Computed values

adsorbate-free α-Al$_2$O$_3$(1-102), ordered monolayer of the carboxylic acid C9H18O2 (R-COOH → RCOO* + H*, R = octyl, H* on a surface anion); r2SCAN+rVV10 on rev-vdW-DF2 geometries (remark: this kind of calculation missed its lab check); molecular surface concentration (2.74 or 4.11, whichever has the lower energy per molecule): 4.11 molecules/nm²